Calculated properties

DFT (PBEsol) predicts that Al4SbAs3 (Pmm2, #25) (remark: doubtful) has a hole eff. mass (directional harmonic avg.) of 0.359 m_e.
DFT (PBE) gives SnSi2O6 (C222) (at 7.5 GPa) (remark: doubtful) a hole eff. mass (directional harmonic avg.) of 2.288 m_e.
mBJ predicts that AlLaFe2O6 (R3) (remark: doubtful) has a hole eff. mass (directional harmonic avg.) of 3.384 m_e.
PBE+U predicts that Ti3SrBa2O9 (Cm, #8) (under biaxial strain of +1% in the (001) plane) has a hole eff. mass (directional harmonic avg.) of 1.234 m_e.
DFT (LDA) predicts that Hf2MgO5 (Cmcm, #63) (external pressure of 5 GPa) (remark: doubtful) has a hole eff. mass (directional harmonic avg.) of 0.992 m_e.
DFT (PBE) gives Ti3HfO8 (C2/m, #12) a hole eff. mass (directional harmonic avg.) of 2.847 m_e.
DFT (r2SCAN) gives silicon dioxide (P6222, #180) (uniaxially strained by +1% along [0001]) (remark: doubtful) a hole eff. mass (directional harmonic avg.) of 2.599 m_e.
DFT (PBEsol) gives GeHfO3 (I4/m) (remark: doubtful) a hole eff. mass (directional harmonic avg.) of 1.512 m_e.
SCAN predicts that Cs6OBr4 (R-3c, #167) (under biaxial strain of -2.25% in the (10-10) plane) (remark: doubtful) has a hole eff. mass (directional harmonic avg.) of 7.263 m_e.
GLLB-SC gives YGe2SbTe5 (P3m1, #156) (external pressure of 4 GPa) a hole eff. mass (directional harmonic avg.) of 0.073 m_e.
DFT (r2SCAN) gives SnGeSi10 (Cm, #8) (under biaxial strain of -3% in the (100) plane) a hole eff. mass (directional harmonic avg.) of 0.213 m_e and an average in-plane stress (σ_xx + σ_yy)/2 (tensile > 0) of -6.995 GPa.
PBE+D4 predicts that BiAuCl4 (C2/m, #12) (remark: doubtful) has a hole eff. mass (directional harmonic avg.) of 1.787 m_e.
PBE+D3 predicts that ZnCdSi2O6 (Cm) (remark: doubtful) has a hole eff. mass (directional harmonic avg.) of 0.887 m_e.
DFT (PBE) predicts that SnPSe3 (C2/m) (remark: doubtful: the gap is so narrow that the bands may be inverted) has a hole eff. mass (directional harmonic avg.) of 0.400 m_e.
DFT (r2SCAN) gives hexagonal boron nitride (external pressure of 4.5 GPa) (remark: doubtful) a hole eff. mass (directional harmonic avg.) of 0.911 m_e.
r2SCAN+D3(BJ)-ATM gives CuSbCl4 (C2/m, #12) (remark: doubtful) a hole eff. mass (directional harmonic avg.) of 2.614 m_e.
DFT (r2SCAN) predicts that RuTiTe (F-43m, #216) has a hole eff. mass (directional harmonic avg.) of 0.563 m_e.
DFT (PBEsol) gives ideal β-cristobalite germanium oxide (Fd-3m, #227) (remark: doubtful) a hole eff. mass (directional harmonic avg.) of 1.881 m_e.
DFT (PBE) predicts that CdSnW2O8 (P2) has a hole eff. mass (directional harmonic avg.) of 0.790 m_e.
DFT (PBEsol) gives InKLi2F6 (Fm-3m, #225) a hole eff. mass (directional harmonic avg.) of 1.855 m_e.
DFT (PBEsol) predicts that Ti3ZrO8 (C222, #21) (uniaxially strained by -1.5% along [001]) (remark: doubtful) has a hole eff. mass (directional harmonic avg.) of 2.425 m_e.
DFT (r2SCAN) predicts that TiZr3O6Se2 (Pm, #6) (external pressure of 12 GPa) has a hole eff. mass (directional harmonic avg.) of 0.565 m_e.
LDA+U predicts that MgPbO2 (P4mm) (remark: doubtful) has a hole eff. mass (directional harmonic avg.) of 1.207 m_e.
DFT (PBEsol) gives W3MoS4Se4 (P3m1) (-3% biaxial strain in the (0001) plane, other dimensions held) a hole eff. mass (directional harmonic avg.) of 0.926 m_e.